{"compound": "RuNiGe2", "space_group": "P4/mmm", "method": "DFT-PBEsol", "mean density of states in a window of roughly ±0.2 eV centred on EF [states/eV per atom]": 0.501, "mean carrier speed at the Fermi energy [10⁵ m/s]": 4.255, "Voigt–Reuss–Hill shear modulus [GPa]": 46.65, "Hill-averaged Young's modulus [GPa]": 129.5, "single-crystal elastic constant C11 [GPa]": 282.6, "single-crystal elastic constant C12 [GPa]": 142.7}
{"compound": "AlBN2", "space_group": "Cm", "system": "neutral B vacancy (site 2 of 3), 36-atom cell, from the pure elements", "method": "MACE-MPA-0+D3(BJ) (machine-learned potential)", "formation energy E_f [eV]": 5.2}
{"compound": "ZnTe", "system": "As replacing Te, substitution level 1/16", "method": "DFT-PBEsol", "cell parameter a [angstrom]": 6.035, "average distance from the impurity site to the 4 nearest atoms [angstrom]": 2.397, "per-atom volume change ΔV/V0 [%]": -1.687}
{"compound": "BiSbTe3", "space_group": "R3m", "system": "2D sheet, 2-layer", "method": "optB86b-vdW", "calculated band gap Eg [eV]": 0.4}
{"compound": "Fe2Co", "space_group": "Fmmm", "system": "(010) slab, slab thickness = 6.0 Å", "method": "PET-OMat-S (machine-learned potential)", "surface formation energy [J m-2]": 2.4}
{"compound": "Ta3Ti", "space_group": "Fm-3m", "system": "(110) slab, slab thickness = 9.3 Å", "method": "DFT-PBE", "mean nearest-neighbor separation [angstrom]": 2.746, "slab thickness between the outermost nuclei [angstrom]": 6.949, "closest atom–atom distance [angstrom]": 2.715}
{"compound": "Y3C2I", "space_group": "P-3m1", "method": "PW91", "calculated maximum gap around the Fermi energy [eV]": 0.328, "calculated ε(lowest unoccupied) − ε(highest occupied) [eV]": 0.328}
{"compound": "willemite-II Si3N4", "system": "S replacing N, substitution level 1/16", "method": "DFT-PBE", "cell parameter a [angstrom]": 6.588, "average distance from the impurity site to the 3 nearest atoms [angstrom]": 2.134, "per-atom volume change ΔV/V0 [%]": 4.674}
{"compound": "chalcopyrite-type ZnSnSb2", "system": "(110) slab, slab thickness = 6.8 Å", "method": "PET-OMat-S+D3(BJ) (machine-learned potential)", "surface formation energy [J m-2]": 0.6}
{"compound": "NiCu2Al3", "system": "(10-10) film, about 7 Å thick ({211} on the underlying cubic axes), with Sn for the outermost Al", "method": "DFT-PBE", "mean density of states in a window of roughly ±0.2 eV centred on EF [states/eV per atom]": 0.307}
{"compound": "chalcopyrite MgSnAs2", "space_group": "I-42d", "system": "(110) surface, 8.7 Å film", "method": "DFT-HSE06", "ionisation energy [eV]": 5.6}
{"compound": "ZnO", "space_group": "F-43m", "system": "(110) surface, 11.5 Å film", "method": "PBE+D4", "remark": "doubtful: it includes the strain energy of another functional's geometry", "surface formation energy [J m-2]": 1.1}
{"compound": "B27 TiSi", "system": "(010) slab, slab thickness = 3.6 Å", "method": "DFT-PBEsol", "mean density of states in a window of roughly ±0.2 eV centred on EF [states/eV per atom]": 0.858}
{"compound": "In2NP", "system": "(100)-oriented film, ≈8-Å-thick layer with the outermost P substituted by Sb, indices in the ordered crystal's lattice basis", "method": "HSEsol", "electron affinity (EA) [eV]": 4.0}
{"compound": "Ga5P4Sb", "space_group": "I-4m2", "system": "(100) surface, 7.9 Å film", "method": "SevenNet-0 (machine-learned potential)", "surface formation energy [J m-2]": 0.6}
{"compound": "TiRuO4", "space_group": "Cmmm", "system": "N replacing O (next to 2 Ru and 1 Ti), 25% N doping", "method": "DFT-PBE", "mean density of states in a window of roughly ±0.4 eV centred on EF [states/eV per atom]": 0.264}